Simulation summary

Calculations on a V_N–H pair near the Si3N4/GaN heterointerface on the polar faces (5.1 Å into the amorphous Si3N4 from interface 1, the Ga face, (0001), of GaN against Si3N4) with TASK (remark: one site in one model; the passivant doesn't stay bonded at the defect; includes a wider rearrangement of the stack; its rebonding leaves an atom further out short of a bond; its depth differs with its charge; the same calculation in HSE06 missed its lab check) yield a thermodynamic charge transition level ε(+2/+1) referenced to the GaN valence band maximum of 1.67 eV and a thermodynamic charge transition level ε(+1/0) referenced to the GaN valence band maximum of 2.76 eV.
With r2SCAN, we obtain for vacant O site near the boundary between Al2SiO5 and GaN(0001) (4.0 Å into the amorphous Al2SiO5 from interface 1, the Ga face, (0001), of GaN against Al2SiO5, at a site bonded to 2 Al + 1 Si) (remark: one site in one model; a metastable level in HSE06; a nearby site is lower; a lower state of another sort isn't counted; includes a wider rearrangement of the stack; the same calculation in HSE06 missed its lab check) a thermodynamic charge transition level ε(+1/0) referenced to the GaN valence band maximum of 1.60 eV.
Calculations on a V_N–H pair near the SiO2/GaN heterointerface on the polar faces (1.3 Å into the GaN from interface 1, the Ga face, (0001), of GaN against SiO2) with r2SCAN (remark: one site in one model; one charge is only metastable; the passivant doesn't stay bonded at the defect; includes a wider rearrangement of the stack; its depth differs with its charge; the same calculation in HSE06 missed its lab check) yield a thermodynamic charge transition level ε(0/-1) referenced to the GaN valence band maximum of 3.81 eV and a thermodynamic charge transition level ε(0/-2) referenced to the GaN valence band maximum of 3.24 eV.